Computed values

CrMn3S6 in R-3 by GGA-PBEsol => lattice constant a 5.675 Å, lattice constant c 15.96 Å
SrIr2Si2 in I4/mmm by r²SCAN => lattice constant a 4.129 Å, lattice constant c 10.47 Å